* SnV2S5Te (space group P3m1), +0.5% biaxial strain in the (0001) plane: DFT (r2SCAN) net magnetic moment μ 0.2 μB per atom
* MgMnSe2 (space group P-4m2), at 3 GPa: hybrid DFT (HSE06) net magnetic moment μ 1.2 μB per atom
* Pt2PdNi3 (space group P3m1): r2SCAN+rVV10 net magnetic moment μ 0.6 μB per atom
* full-Heusler MnRh2Si: TPSS net magnetic moment μ 1.2 μB per atom
* RuCoPtPd (space group Pmmm): DFT (LDA) net magnetic moment μ 0.5 μB per atom
* MnFe (space group Cmmm), -1.2% biaxial strain in the (010) plane: HSE12s (remark: doubtful: the run may have ended in a false, metastable or unconverged electronic or spin state) net magnetic moment μ 2.7 μB per atom
* V2S3O9 (space group P1): PBE+U net magnetic moment μ 0.0 μB per atom
* Co2Ag2Rh3 (space group Cm): hybrid DFT (HSE06) (remark: doubtful: the cell isn't fully relaxed) net magnetic moment μ 1.1 μB per atom
* RuF2Cl2 (space group Cmmm): r2SCAN+rVV10 (remark: not the ground state) net magnetic moment μ 0.4 μB per atom
* Ti5CrN6 (space group C2/m): DFT (r2SCAN) (remark: not the ground state) net magnetic moment μ 0.2 μB per atom
* CuSn3Zn2O6 (space group Cmm2): HSE06+D3(BJ) net magnetic moment μ 0.1 μB per atom
* La3TiAl2O9 (space group P-3m1): DFT (r2SCAN) net magnetic moment μ 0.1 μB per atom
* Cs2NiF4 (space group I4/mmm): HSEsol net magnetic moment μ 0.0 μB per atom
* Sr2FeWO6 (SFWO) (space group Fm-3m), spins alternating (111) planes: hybrid DFT (HSE06) (remark: doubtful: the run may have ended in a false, metastable or unconverged electronic or spin state) net magnetic moment μ 0.0 μB per atom
* CoCu (space group P3m1): DFT-PBEsol net magnetic moment μ 0.8 μB per atom
* Co3PtCu2 (space group Amm2): OFR2 net magnetic moment μ 1.0 μB per atom
* GdCoPbSi2 (space group Fmm2): DFT-PBEsol net magnetic moment μ 1.4 μB per atom
* Nb2Mn2FeAl (space group Cmcm): DFT-PBEsol net magnetic moment μ 0.5 μB per atom
* Mg3HfTi2Pt6 (space group Cmmm): DFT (r2SCAN) net magnetic moment μ 0.1 μB per atom
* MnFeGe (space group P6_3/mmc): WC net magnetic moment μ 0.9 μB per atom
* VSe (vanadium(II) selenide) (space group P6_3/mmc): LDA (VWN) (remark: not the ground state) net magnetic moment μ 1.2 μB per atom
* IrNi5 (space group Cmmm), on the lattice of CoNi5: DFT-PBEsol net magnetic moment μ 0.2 μB per atom
* FeB (iron monoboride) (space group Pnma), spins up-down-up-down: DFT-PBEsol net magnetic moment μ 0.0 μB per atom [experiment: FeB (FeB type, Pnma): saturation moment per atom 0.56 μB (bulk magnetic measurements)]
* FeNiCo16 (space group C2/m): DFT-PBEsol net magnetic moment μ 1.6 μB per atom